DFT results

With hybrid DFT (HSE06), we obtain for a vanadium atom occupying a Te lattice site in Ag2TeSe4 (Pbam, No. 55) (site fraction 1/4) a density of electronic states g(E) within roughly 0.4 eV on either side of the Fermi level of 0.240 states/eV per atom, a degree of spin polarisation around EF of 14.16 %, a total magnetic moment per cell of 1.277 μ_B and a highest spin moment of any atom of 1.910 μ_B.

With DFT (r2SCAN), we obtain for a Pd atom occupying an Ir lattice site (4-fold site) in Sr2MgIr3Sb4 (C222, No. 21) (site fraction 1/9) a density of electronic states g(E) within roughly 0.4 eV on either side of the Fermi level of 0.433 states/eV per atom.